Calculated properties

orthorhombic Na3AgO2 (Ibam, orthorhombic)
functional: r²SCAN
directionally averaged lattice thermal conductivity κl at room temperature for a monoisotopic composition (Peierls–Boltzmann equation, r2SCAN): 4.33 W/m·K
r2SCAN BTE 4ph share of heat-carrying phonon scattering at room temperature: 8 %

orthorhombic La2SnS5 (Pbam, orthorhombic)
functional: r²SCAN
directionally averaged lattice thermal conductivity κl at room temperature for a monoisotopic composition (Peierls–Boltzmann equation, r2SCAN): 2.22 W/m·K
r2SCAN BTE 4ph share of heat-carrying phonon scattering at room temperature: 9 %

monoclinic Cs2Zn10P3Br13 (Cm, monoclinic), temperature: 300
functional: r2SCAN+rVV10
directionally averaged lattice thermal conductivity κl at room temperature for a monoisotopic composition (Peierls–Boltzmann equation, r2SCAN): 0.30 W/m·K
r2SCAN BTE 4ph share of heat-carrying phonon scattering at room temperature: 23 %

orthorhombic LiSbO3 (lithium antimonate) (Pnna, orthorhombic)
functional: r²SCAN
directionally averaged lattice thermal conductivity κl at room temperature for a monoisotopic composition (Peierls–Boltzmann equation, r2SCAN): 5.16 W/m·K
r2SCAN BTE 4ph share of heat-carrying phonon scattering at room temperature: 14 %

trigonal LiCaGaF6 (P-31c, trigonal)
functional: r²SCAN
directionally averaged lattice thermal conductivity κl at room temperature for a monoisotopic composition (Peierls–Boltzmann equation, r2SCAN): 3.98 W/m·K
r2SCAN BTE 4ph share of heat-carrying phonon scattering at room temperature: 7 %

orthorhombic CeThN2Te (Cmmm, orthorhombic)
functional: r²SCAN
directionally averaged lattice thermal conductivity κl at room temperature for a monoisotopic composition (Peierls–Boltzmann equation, r2SCAN): 6.33 W/m·K
r2SCAN BTE 4ph share of heat-carrying phonon scattering at room temperature: 10 %

orthorhombic La4O4Se3 (Amm2, orthorhombic)
functional: r²SCAN
directionally averaged lattice thermal conductivity κl at room temperature for a monoisotopic composition (Peierls–Boltzmann equation, r2SCAN): 4.50 W/m·K
r2SCAN BTE 4ph share of heat-carrying phonon scattering at room temperature: 5 %

Ta3N5 (Cmcm)
functional: r²SCAN
directionally averaged lattice thermal conductivity κl at room temperature for a monoisotopic composition (Peierls–Boltzmann equation, r2SCAN): 13.71 W/m·K
r2SCAN BTE 4ph share of heat-carrying phonon scattering at room temperature: 6 %

rhombohedral PdPt2S6 (R-3m, rhombohedral), temperature: 300
functional: r2SCAN+rVV10
directionally averaged lattice thermal conductivity κl at room temperature for a monoisotopic composition (Peierls–Boltzmann equation, r2SCAN): 87.84 W/m·K
mode-averaged phonon linewidth normalized by frequency at room temperature in r2SCAN with van der Waals corrections: 0.3 %
Wigner coherence term as a fraction of the total lattice thermal conductivity at room temperature (r2SCAN, Boltzmann transport): 0.0 %
r2SCAN BTE 4ph share of heat-carrying phonon scattering at room temperature: 6 %
MFP below which phonons contribute 50% of κ_lat at room temperature (r²SCAN, BTE): 203.9 nm

skutterudite iridium triarsenide
functional: r²SCAN
directionally averaged lattice thermal conductivity κl at room temperature for a monoisotopic composition (Peierls–Boltzmann equation, r2SCAN): 24.74 W/m·K
r2SCAN BTE 4ph share of heat-carrying phonon scattering at room temperature: 2 %

hexagonal NaCo2AuO4 (P-6m2, hexagonal), temperature: 300
functional: r2SCAN+U
directionally averaged lattice thermal conductivity κl at room temperature for a monoisotopic composition (Peierls–Boltzmann equation, r2SCAN): 38.05 W/m·K
mean ratio of phonon line width to phonon frequency at room temperature (DFT-BTE, r2SCAN): 0.6 %
MFP below which phonons contribute 50% of κ_lat at room temperature (r²SCAN, BTE): 41.4 nm

monoclinic LiCaGaN2 (P2_1/c, monoclinic)
functional: r²SCAN
directionally averaged lattice thermal conductivity κl at room temperature for a monoisotopic composition (Peierls–Boltzmann equation, r2SCAN): 8.19 W/m·K
r2SCAN BTE 4ph share of heat-carrying phonon scattering at room temperature: 5 %

tetragonal SiO2 (silicon dioxide) (I-42d, tetragonal)
functional: r²SCAN
directionally averaged lattice thermal conductivity κl at room temperature for a monoisotopic composition (Peierls–Boltzmann equation, r2SCAN): 11.01 W/m·K
r2SCAN BTE 4ph share of heat-carrying phonon scattering at room temperature: 32 %

tetragonal palladium(II) sulfide
functional: r²SCAN
directionally averaged lattice thermal conductivity κl at room temperature for a monoisotopic composition (Peierls–Boltzmann equation, r2SCAN): 23.96 W/m·K
r2SCAN BTE 4ph share of heat-carrying phonon scattering at room temperature: 13 %

double perovskite LiLa2TaO6
functional: r²SCAN
directionally averaged lattice thermal conductivity κl at room temperature for a monoisotopic composition (Peierls–Boltzmann equation, r2SCAN): 2.13 W/m·K
r2SCAN BTE 4ph share of heat-carrying phonon scattering at room temperature: 9 %

marcasite iron ditelluride
functional: r²SCAN
directionally averaged lattice thermal conductivity κl at room temperature for a monoisotopic composition (Peierls–Boltzmann equation, r2SCAN): 19.80 W/m·K
r2SCAN BTE 4ph share of heat-carrying phonon scattering at room temperature: 3 %
r2SCAN lattice thermal conductivity for 50 nm grains normalized to the bulk value at room temperature: 41 %